First-principles data

According to r2SCAN+rVV10//rev-vdW-DF2, the reaction Si2H6* → 2 SiH3* on Si-terminated IrSi(011) (axes b < a < c) precovered with 4.4 PF3 per nm² (1.57 nm² cell) (remark: the same calculation in rev-vdW-DF2 missed its lab check on clean surfaces' barriers; only an estimate, as no saddle converged; further bonds break past the saddle) has a forward activation barrier from the adsorbed reactant of 1.21 eV and a transition-state energy relative to the gas-phase reactant of 0.85 eV.